PBE0-D3(BJ)//ωB97X-D3(BJ) gives the homogeneous gas reaction MoCl5 + GeH2 → Mo(GeH2Cl)Cl4 (bond insertion) (remark: the same calculation in ωB97M-V missed its lab check on transition metals' reaction enthalpies; the bond is only partly broken in the product) a ΔrH(298 K) of -225.4 kJ/mol.

LAK on r2SCAN geometries predicts that a Ga atom (with a share of the trapped electrons; neighbours O at 1.88, 1.95 and 1.97 Å; nearest metal Ga at 2.41 Å; 2.88 Å from the defect) at interstitial H (charge -1; as a hydroxyl; nearest metals Ga at 2.5 Å, Zn at 2.5 Å, Ga at 2.6 Å, Ga at 2.7 Å and Ga at 2.9 Å) in amorphous Ga-Zn mixed oxide with a molar Ga-to-Zn ratio of 5:1 (remark: such values missed their lab check; a learned potential made the glass; metals trap two of the electrons) has a C_Q (e²qQ/h) of ⁷¹Ga of -27.5 MHz and an asymmetry ηQ of the quadrupole coupling tensor of 0.49.

ωB97M-V//r2SCAN+rVV10 predicts that the reaction ZrBr2* + F* + HBr(g) → ZrBr3* + HF(g) at a top Zr atom (originally bonded to 6 F; already out on the surface, 6.4 Å from its lattice site) on fluorine-terminated m-ZrO2(-111) with a F surface density of 18.0 nm⁻² (surface: rebuilt, cell area: 1.33 nm²) (remark: not checked against measurements; the surface has many rebuilt forms, and lower ones may exist; the surface is metastable, as it has a lower form) has a reaction energy of the ligand uptake step of 0.27 eV.

HISS gives the (Ga_i–P_N) defect complex in wurtzite gallium mononitride (net magnetization 0 μB (q = +3), 1 μB (q = +2), metastable geometry for q = +3) (remark: one charge is never the lowest (negative U)) a configuration-coordinate difference ΔQ between the q = +3 and q = +2 equilibrium geometries of 4.74 amu^½ Å and a maximum displacement of any atom between the q = +3 and q = +2 geometries of 0.37 Å.